Calculations on KOs(PO4)2 (R-3, No. 148) with r²SCAN shifted to the HSE06 gap yield a computed absorption onset relative to the band gap of 0.06 eV, a photon energy hν at the 10 per micron onset of direct absorption of 2.95 eV, an optical absorption coefficient for vertical transitions at a wavelength of 589 nm of 0.00 per μm and a η_max of an ideal 0.5 μm thick solar cell (direct transitions only) of 13.2 %.